{"formula": "Sr3Sc2Cu2O5Se2", "sg": "I4/mmm, tetragonal", "xc": "MACE-MPA-0+D3(BJ) (machine-learned potential)", "remark": "without LO-TO splitting", "top zone-centre optical mode [cm-1]": 729}
{"formula": "Li2RaPbSe4", "sg": "I-42m", "xc": "r2SCAN+SOC", "atomic volume [Å³/atom]": 28.9}
{"formula": "NBrCl", "sg": "P-1, triclinic", "case": "+2.4% biaxial strain in the (100) plane, other dimensions held", "xc": "GW (G₀W₀@HSE06)", "theoretical minimum direct band gap [eV]": 5.049}
{"formula": "Be2Ta", "sg": "P6/mmm, hexagonal", "xc": "HISS", "theoretical VBM–CBM gap [eV]": 0.00}